Computed values

When ordered Ba₀.₅Sr₀.₅TaNO₂ (Cm, no. 8) is calculated with vdW-DF3-opt1 (remark: doubtful: it includes the strain energy of another functional's geometry), the formation energy referenced to the Ima2 phases of SrTaNO₂ and BaTaNO₂ is 11.44 meV atom⁻¹.